Calculated properties

1. CaOs2As2 in I4/mmm, no. 139: hybrid DFT (HSE06) (remark: doubtful: it includes the strain energy of another functional's geometry) E_form -0.40 eV/atom
2. LiLuS2 in P-3m1, no. 164: WC E_form -1.85 eV/atom
3. Hf3Rh6Zn2Ga in Immm, no. 71: hybrid DFT (HSE06) E_form -1.08 eV/atom
4. CuAgCdGeS2Te2 in P1, no. 1: MACE-MPA-0 (machine-learned potential) E_form -0.28 eV/atom
5. CdHg2S3 in Imm2: DFT (PBEsol) E_form -0.35 eV/atom
6. ZnBe4Se2Te3 in I-4m2, no. 119: DFT (r2SCAN) E_form -0.61 eV/atom
7. Ba2Mg3O5 in Immm, no. 71: DFT (r2SCAN) E_form -2.74 eV/atom
8. Cu3Au3Ga2 in Fmmm, no. 69: DFT (PBEsol) E_form -0.09 eV/atom
9. CsNaZnS2 in I-4m2: DFT (PBEsol) E_form -0.95 eV/atom
10. CaTl2GeSe4 in I-42m, no. 121: DFT (PBEsol) E_form -0.72 eV/atom
11. Zn2SO in Pm, no. 6: hybrid DFT (HSE06) E_form -1.17 eV/atom
12. Pt4Si3Ge in Pm, no. 6: SevenNet-0 (machine-learned potential) E_form -0.64 eV/atom